Simulation summary

| Compound | Space group | Case | Functional | Remark | Electron effective mass m* [m_0] |
|---|---|---|---|---|---|
| TiLi4O4 | Cmcm | - | LDA | doubtful: the k-points may have missed a band edge, or a crossing of bands | 4.23 |
| InSc2YN4 | P2/m | +1% [001] uniaxial strain | PBEsol | - | 0.27 |
| ordered Zr0.5Ti0.5O2 | P2_1/c | - | r²SCAN | - | 1.02 |
| ScLuF6 | P2/m | - | PBEsol | doubtful | 3.19 |
| TiZrNi2O6 | R3 | - | PBE | - | 2.54 |
| rocksalt CsCl | Fm-3m | - | rSCAN | - | 0.42 |
| ordered Mg0.5Zn0.5O | C2/m | -1.2% [100] uniaxial strain | PBE+D3 | - | 0.27 |
| PbCsIClBr | Pmmm | - | PBEsol | - | 0.16 |
| talmessite (MgCa2H4As2O10) | - | - | PBEsol | - | 0.46 |
| ScB2N3 | Fmm2 | - | rev-vdW-DF2 | - | 0.52 |
| Ta3AgO8 | Pmmn | - | PBEsol | - | 1.11 |
| Ti2CaSrO6 | P4/mmm | - | LAK | - | 0.63 |
| t-HfO2 | - | +4.5% (001) biaxial strain, out-of-plane dimension fixed | PBEsol | - | 0.71 |
| InGaSSe | R3m | -1.5% uniaxial strain along [11-20] | r²SCAN+D3(BJ) | - | 0.16 |
| GaAl3O6 | R3 | +3.6% shear strain between [11-20] and [0001] | PBEsol | - | 0.38 |
| BiCs2AsO4 | C2 | - | PBE+U | - | 0.88 |
| Cs2TiCl6 | Fm-3m | at 2 GPa | r²SCAN | - | 2.53 |
| Ge4SSeTe2 | Cm | - | rev-vdW-DF2 | - | 0.25 |
| GeSi2O6 | C222 | at the lattice parameters of SnSi2O6 | PBEsol | - | 0.50 |
| SnTi2Ba3O9 | P4/mmm | - | r²SCAN | - | 0.71 |
| AlInSc2O6 | R3 | (0001)-plane biaxial strain: -2% | PBEsol | - | 0.54 |
| MoIn6O12 | R-3 | - | PBEsol | - | 0.26 |
| BaSrTi2O6 | Pm | +2.4% biaxial strain in the (001) plane | PBEsol | - | 0.65 |
| ordered WS0.5Se1.5 | P3m1 | -1% [1-100] uniaxial strain | PBE+D3(BJ) | doubtful | 0.46 |